Computed values

BiSbSe₃ (Pmn2₁), neutral Se monovacancy (V_Se) (site 3 of 6), 40-atom cell, from the pure elements
functional: r2SCAN+D3(BJ)
formation energy E_f: 1.78 eV

Br₄Cl₂NiRb₂ (I4/mmm), neutral Rb monovacancy (V_Rb), 36-atom cell, from the pure elements
functional: WC
remark: doubtful: it includes the strain energy of another functional's geometry
formation energy E_f: 4.99 eV

Zr3Pt4Sb4 (I-42m), neutral Pt vacancy, 33-atom cell, from the pure elements
functional: MACE-MPA-0 (machine-learned potential)
formation energy E_f: 2.38 eV

GeN₈Si₄Sn (I4̄), neutral Ge antisite on the Si site (Ge_Si), 28-atom cell, from the pure elements
functional: PBEsol
formation energy E_f: 2.46 eV

GaMgN₃Sn (Cc), neutral Ga monovacancy (V_Ga), 36-atom cell, from the pure elements
functional: r2SCAN+rVV10
remark: doubtful: it includes the strain energy of another functional's geometry
formation energy E_f: 7.74 eV

Al₂Cu₄NiTi (Pmmm), neutral Ni antisite on the Al site (Ni_Al) (next to 2 Al, 8 Cu and 2 Ti), 32-atom cell, from the pure elements
functional: SevenNet-0 (machine-learned potential)
remark: doubtful: it relaxed to a cell whose proportions differ from the given one's by over 8%
formation energy E_f: -0.26 eV

Cs3PoSe (P-6), neutral Po vacancy (site 2 of 2), 30-atom cell, from the pure elements
functional: vdW-DF-cx
remark: doubtful: it includes the strain energy of another functional's geometry
formation energy E_f: 2.42 eV

Mo₂Se₈TiW (Imm2), neutral Mo antisite on the Se site (Mo_Se) (site 1 of 4), 24-atom cell, from the pure elements
functional: MACE-MPA-0 (machine-learned potential)
remark: doubtful: it includes the strain energy of another functional's geometry
formation energy E_f: 3.91 eV

CdCl₅Cs₃ (I4/mcm), neutral Cs monovacancy (V_Cs) (10-fold site), 36-atom cell, from the pure elements
functional: r2SCAN+D3(BJ)-ATM
formation energy E_f: 5.90 eV

N₃NbTa₂ (P6₃/mmc), neutral N monovacancy (V_N) (next to 3 Nb and 3 Ta), 48-atom cell, from the pure elements
functional: r2SCAN
formation energy E_f: 3.51 eV

Ge₇Si₉ (Cm), neutral Si monovacancy (V_Si) (site 1 of 9), 48-atom cell, Si-rich
functional: PBEsol
remark: doubtful
formation energy E_f: 2.71 eV

BaCu₂GeS₃Se (P1), neutral S monovacancy (V_S) (site 3 of 3), 32-atom cell, from the pure elements
functional: r2SCAN+SOC
remark: doubtful: it includes the strain energy of another functional's geometry
formation energy E_f: 1.83 eV